DFT results

SrMg2Ni9 (space group R-3m) by r²SCAN -> plasma energy ħω_p 3.46 eV, RMS Fermi velocity 2.89 ×10⁵ m/s, ρ_0 × λ 13.9 ×10⁻¹⁶ Ω m², smallest principal plasma frequency 3.04 eV, largest principal value of ω_p 3.65 eV, ρ_0λ along the best axis 12.6 ×10⁻¹⁶ Ω m²
V3WRu2 (space group Cmmm) by r²SCAN -> elastic stiffness C44 109 GPa, elastic stiffness C55 108 GPa, elastic stiffness C66 139 GPa
intermetallic MgPt5Bi (space group P4/mmm, tetragonal) by r²SCAN -> mean atoms-in-molecules (AIM) basin volume for Mg 4.9 Å3, mean atoms-in-molecules (AIM) basin volume for Pt 19.6 Å3, mean atoms-in-molecules (AIM) basin volume for Bi 20.5 Å3
intermetallic HfZr2Rh (space group Cmcm, orthorhombic) by r²SCAN -> bare conduction-electron plasma energy E_p 3.19 eV, smallest principal Drude plasma energy ħω_p 2.93 eV, lowest plasmon excitation energy 13.97 eV, negative of the ratio of the real to the imaginary part of the permittivity at 633 nm 0.18, percentage of solar radiation absorbed by an opaque slab 38 %, luminous transmittance of a 10 nm thick film 20 %
Ac2GeTe (space group R-3m, rhombohedral) by r²SCAN+rVV10 -> reflectivity (450 nm) 33 %, reflectivity (550 nm) 27 %, reflectivity (633 nm) 31 %, reflectivity (650 nm) 32 %
Ba8In (space group I4/mmm) by r²SCAN -> plasma energy ħω_p 1.45 eV, RMS Fermi velocity 2.41 ×10⁵ m/s, ρ_0 × λ 59.3 ×10⁻¹⁶ Ω m², smallest principal plasma frequency 1.37 eV, largest principal value of ω_p 1.62 eV, ρ_0λ along the best axis 50.9 ×10⁻¹⁶ Ω m²
intermetallic U3Ni5Al19 (space group Cmcm, orthorhombic) by r²SCAN -> U 6d electron count per atom (filled states) 3.2, U 6d-band center vs. E_F (occupied states) -2.74 eV, U 5f electron count per atom (filled states) 2.9, U 5f-band center vs. E_F (occupied states) -0.49 eV, Ni 3d electron count per atom (filled states) 8.9, Ni 3d-band center vs. E_F (occupied states) -2.69 eV
nickel iridium vanadium sulfide NiIrVS4 (space group Imma, orthorhombic) by r²SCAN -> mean net atomic charge of Ni from Bader analysis 0.65 e, mean net atomic charge of Ir from Bader analysis 0.61 e, mean net atomic charge of V from Bader analysis 1.52 e, mean net atomic charge of S from Bader analysis -0.70 e